We ran r2SCAN on a single H atom inserted into amorphous W64B20N16 (averaged over cells) (remark: not checked against measurements; a learned potential made the glass) and found that its zero-point vibrational energy correction to the dissolution energy at the most favourable site, with respect to H2 gas is 0.08 eV, its zero-point shift in the permeation activation energy relative to H2(g) is 0.05 eV and its quantum zero-point correction to the diffusion activation energy is -0.03 eV. When an extra F atom in amorphous Ru80P20 (mean over cells) is calculated with r2SCAN (remark: not checked against measurements; a most stable site has a host atom moved to another place, and a lower one may have been missed; a learned potential made the glass), the zero-point vibrational energy correction to the dissolution energy at the most favourable site, with respect to F2 gas is 0.02 eV. When a single Cl atom inserted into amorphous TiSi (averaged over cells) is calculated with r2SCAN (remark: not checked against measurements; a site's energy may be too low, if the glass itself settled; a most stable site has a host atom moved to another place, and a lower one may have been missed; a learned potential made the glass), the zero-point vibrational energy correction to the dissolution energy at the most favourable site, with respect to Cl2 gas is 0.03 eV. When an extra N atom in amorphous W36Si14N50 (mean over cells) is calculated with r2SCAN (remark: not checked against measurements; the glass itself settled at a site, which makes this unsure; a learned potential made the glass), the zero-point vibrational energy correction to the dissolution energy at the most favourable site, with respect to N2 gas is 0.04 eV. When a single F atom inserted into amorphous Ta4N (averaged over cells) is calculated with r2SCAN (remark: not checked against measurements; a most stable site has a host atom moved to another place, and a lower one may have been missed; a learned potential made the glass), the zero-point vibrational energy correction to the dissolution energy at the most favourable site, with respect to F2 gas is 0.02 eV and the quantum zero-point correction to the diffusion activation energy is 0.00 eV.